Calculated properties

Within DFT-r2SCAN, AcSnGe(105) surface (Imma) is found to have a work function φ of 3.57 eV.
Lu2SnO(150) surface (Cmcm) was studied in DFT-r2SCAN, where its work function φ equals 3.35 eV.
Pd2Sn3(10-10) surface (P6_3/mmc) was studied in DFT-r2SCAN, where its work function φ equals 4.49 eV.
The (131) surface of Ta3NbSi2 (Cmmm) was studied in DFT-PBEsol, where its work function φ equals 4.43 eV.
Within DFT-r2SCAN, Hg2Al2C(01-15) surface (R-3m) is found to have a work function φ of 3.98 eV.
Ta4NbRe5(10-11) surface (R-3m) was studied in DFT-r2SCAN, where its work function φ equals 3.95 eV.
Within r²SCAN+rVV10, Sc6Cu2O(010) surface (P2_1/c) is found to have a work function φ of 2.86 eV.
NaMoN2(10-13) surface (P6_3/mmc) was studied in DFT-r2SCAN, where its work function φ equals 3.71 eV.
PbBi(010) surface (Cmcm) was studied in optB86b-vdW, where its work function φ equals 4.30 eV.
Within r²SCAN+rVV10, Th2SiC(01-18) surface (R-3m) is found to have a work function φ of 2.86 eV.
Pt2Zn(101) surface (Pmma) was studied in DFT-r2SCAN, where its work function φ equals 5.17 eV.
Sc3Zr8WN12(001) surface (C2/m) was studied in DFT-r2SCAN, where its work function φ equals 2.12 eV.
Within DFT-r2SCAN, LuNi(111) surface (Pm-3m) (spin polarization neglected) is found to have a work function φ of 3.23 eV.
TaNiP(012) surface (Pnma) (spin polarization neglected) was studied in DFT-r2SCAN, where its work function φ equals 4.34 eV.
Within DFT-PBEsol, Ta3Re4Al(213) surface (I4/mmm) is found to have a work function φ of 4.33 eV.
Within DFT-r2SCAN, BaIrSi(100) surface (Cmce) is found to have a work function φ of 1.25 eV.